First-principles data

| crystal | space group | theory | result |
|---|---|---|---|
| monoclinic IrSr3LiO6 | #15 | r²SCAN | 1D u_rms(Li) at 0 K 0.098 Å; 1D u_rms(Sr) at 0 K 0.038 Å; 1D u_rms(Ir) at 0 K 0.026 Å; 1D u_rms(O) at 0 K 0.059 Å |
| Hf2Al | I4/mcm | r²SCAN | 1D u_rms(Hf) at 0 K 0.032 Å; 1D u_rms(Al) at 0 K 0.048 Å |